DFT results

Calculations on rhombohedral LiTaO3 in R3c (LiNbO3-type structure, in shear on (01-12) along [0-111], other stresses relaxed) with r2SCAN yield a d(Ta–O) of the most stretched bond at shear strain γ = 17.5% of 2.348 Å, a d(Ta–O) of the most stretched bond at shear strain γ = 19.2% of 2.456 Å and a d(Ta–O) of the most stretched bond at shear strain γ = 21% of 2.706 Å.